{"formula": "Tl₄ZrTe₄(110)", "sg": "C2/m, No. 12", "case": "4.0 Å thick layer", "xc": "GGA-PBEsol", "surface energy per unit area [J/m²]": 0.41}
{"formula": "Tl4Br3At", "sg": "Cmmm", "case": "Hg substituting for Tl (next to 2 At and 4 Br), 1 in 16", "xc": "SCAN+rVV10", "computed widest gap in the density of states around EF [eV]": 1.179, "computed gap between the highest occupied and lowest unoccupied levels [eV]": 0.250}
{"formula": "ordered Mg₀.₂₅Zn₀.₇₅S₀.₂₅Se₀.₇₅(010)", "sg": "Cm, No. 8", "case": "4.0 Å thick layer", "xc": "HSE06", "mean nearest-neighbor separation [Å]": 2.339, "film thickness measured between the outermost atomic centers [Å]": 2.658, "minimum interatomic distance [Å]": 2.267}
{"formula": "Ca₂RuNiGe₂", "sg": "P4̄m2, No. 115", "case": "iron substituting for ruthenium, 1-in-4 replacement", "xc": "r²SCAN+rVV10", "remark": "doubtful: it includes the strain energy of another functional's geometry", "substitutional energy [eV]": 0.63}
{"formula": "Ta3Nb2TiC6", "sg": "P-1", "case": "B substituting for C (next to 2 Nb, 3 Ta and 1 Ti), 1 in 12", "xc": "AM05", "DOS within ~0.4 eV of EF [states/eV per atom]": 0.338}
{"formula": "NbW4MoC6", "sg": "P-6m2", "case": "neutral Mo-on-W antisite (site 1 of 2), 48-atom cell, from the pure elements", "xc": "SG4", "remark": "doubtful: it includes the strain energy of another functional's geometry", "defect formation energy [eV]": 0.03}
{"formula": "ordered ZnSn₀.₅Ge₀.₅WO₆", "sg": "P3̄, No. 147", "xc": "r²SCAN", "enthalpy of mixing ΔH_mix from the P3̄1c end members ZnSnWO₆ and ZnGeWO₆ [meV atom⁻¹]": -0.273}
{"formula": "cesium pentafluoroaluminate", "sg": "P4/mmm, No. 123", "xc": "SevenNet-l3i5 (machine-learned potential)", "heat of formation [eV per atom]": -3.27}
{"formula": "Sr3Ag3Zn7Ga", "sg": "P1", "case": "close pair", "xc": "HSE12s", "remark": "doubtful: it includes the strain energy of another functional's geometry", "energy of the pair relative to the two isolated defects [eV]": 0.029}
{"formula": "LaFeIrSi₂", "sg": "I4̄m2, No. 119", "xc": "GGA-PBEsol", "DOS within ~0.2 eV of EF [states/eV per atom]": 0.553, "Voigt–Reuss–Hill shear modulus [GPa]": 90.63, "E_VRH [GPa]": 225.2, "C11 [GPa]": 272.6, "C12 [GPa]": 109.5, "C13 [GPa]": 93.56}
{"formula": "TlCuMnSe₂", "sg": "I4̄m2, No. 119", "case": "indium substituting for manganese, 1-in-5 replacement", "xc": "LDA", "remark": "not the ground state", "total spin moment ms of the cell [μ_B]": 19.01, "largest single-site spin moment (m_max) [μ_B]": 4.104}
{"formula": "Na₃Ca₂TaO₆", "sg": "Fddd, No. 70", "case": "neutral copper at an interstitial site, 24-atom host supercell", "xc": "BLYP", "computed widest gap in the density of states around EF [eV]": 3.380, "computed gap between the highest occupied and lowest unoccupied levels [eV]": 0.000}
{"formula": "YCo₂Ge₂(100)", "sg": "P4/nmm, No. 129", "case": "4.0 Å thick layer", "xc": "HSEsol", "WF [eV]": 4.16}
{"formula": "Ta₇Ru₆B₈", "sg": "P6/m, No. 175", "case": "gallium substituting for boron (6-fold site), 1-in-16 replacement", "xc": "r²SCAN+SOC", "DOS within ~0.4 eV of EF [states/eV per atom]": 0.408}
{"formula": "Ir2CoGe4", "case": "(110) film, about 10 Å thick (on the ordered crystal's own axes), with Si for the outermost Ge", "xc": "HSE06", "computed energy band gap [eV]": 0.00}
{"formula": "sodium iodate(100)", "sg": "Pnma, No. 62", "case": "9.6 Å thick layer", "xc": "HSEsol", "electron affinity [eV]": 2.88}